DFT results

La3HfSb5 (space group P6_3/mcm) | r²SCAN+rVV10 | average phonon frequency of the La atoms 101 cm⁻¹ | average phonon frequency of the Hf atoms 109 cm⁻¹ | average phonon frequency of the Sb atoms 111 cm⁻¹
Nb2Rh2GaSb (space group I-42d) | HSE06+SOC | 600 K thermoelectric power (TEP) without doping -246 μV/K | 900 K thermoelectric power (TEP) without doping -225 μV/K
Sr3UO6 (space group P21/c) | DFT-r2SCAN | dNN(U–O) 2.07 Å | dNN(Sr–O) 2.44 Å
BaGeB2S6 (space group P1), electron transport | r²SCAN+SOC | thermopower S with 1e+18 carriers/cm³ at 600 K -710 μV/K | thermopower S with 1e+19 carriers/cm³ at 600 K -512 μV/K | thermopower S with 1e+20 carriers/cm³ at 600 K -315 μV/K | thermopower S with 1e+21 carriers/cm³ at 600 K -130 μV/K